DFT results

Mn2Ni5Si (Pbam) by GGA-PBEsol → density of electronic states g(E) within roughly 0.4 eV on either side of the Fermi level 0.618 states/eV per atom, near-E_F spin polarization -15.26 %, largest atomic spin magnetic moment 3.283 μB
Cr3Rh4 (C2/m) by AM05 → density of electronic states g(E) within roughly 0.4 eV on either side of the Fermi level 1.218 states/eV per atom
TaWIr3Co3 (Amm2) by HSE12 → density of electronic states g(E) within roughly 0.4 eV on either side of the Fermi level 0.242 states/eV per atom, near-E_F spin polarization 28.35 %, largest atomic spin magnetic moment 2.141 μB
IrAl3 (P63/mmc) by v2-sregTM → density of electronic states g(E) within roughly 0.4 eV on either side of the Fermi level 0.221 states/eV per atom
Au4In5Sn3 (I-42m), substitutional Hg impurity at the In site (Hg_In) (site 3 of 3), 10% Hg doping by HISS → density of electronic states g(E) within roughly 0.4 eV on either side of the Fermi level 0.268 states/eV per atom
copper(II) oxide (P42/mmc), substitutional S impurity at the O site (S_O), 1 of 16 replaced by GGA-PBEsol (remark: doubtful: a missing or small moment may come from starting with too little spin, or none) → density of electronic states g(E) within roughly 0.4 eV on either side of the Fermi level 0.547 states/eV per atom
TaNbAgS4, neutral Nb vacancy in a sheet, 28-atom cell by HSE12s+SOC → density of electronic states g(E) within roughly 0.4 eV on either side of the Fermi level 0.375 states/eV per atom
BaSrHg4 (F-43m) by AM05 → density of electronic states g(E) within roughly 0.4 eV on either side of the Fermi level 0.687 states/eV per atom
CaMg2LaAg4 (R-3m) by HISS → density of electronic states g(E) within roughly 0.4 eV on either side of the Fermi level 0.465 states/eV per atom
Y2Co3ZnGe4 (C222) by GGA-PBEsol → density of electronic states g(E) within roughly 0.4 eV on either side of the Fermi level 0.710 states/eV per atom, near-E_F spin polarization -10.44 %, largest atomic spin magnetic moment 0.539 μB
MgNi4P2 (P42/mnm), substitutional Cd impurity at the Mg site (Cd_Mg), 1 of 4 replaced by v2-sregTM → density of electronic states g(E) within roughly 0.4 eV on either side of the Fermi level 0.544 states/eV per atom
Ag6TeO8 (R-3), neutral O vacancy (next to 1 O), 30-atom cell by HSE → density of electronic states g(E) within roughly 0.4 eV on either side of the Fermi level 0.331 states/eV per atom